Simulation summary

Q: What does RPBE ΔSCF on r2SCAN+rVV10 geometries give for a surface Ir atom (bonded to 9 Ir, and to C of the adsorbate; 1.2 Å below the adsorbate-free surface's top heavy atom) beside intact adsorbed HCHO on Ir(111), with a quarter layer of O in fcc hollows (2×2) (coverage 0.98 per nm²) (remark: at best metastable, as a reacted form is lower)?
A: The EB(Ir 4f7/2) (EF = 0, calibrated to one experimental line) is 60.34 eV and the binding energy offset of the iridium 4f7/2 photoemission peak from the substrate's own peak is -0.47 eV.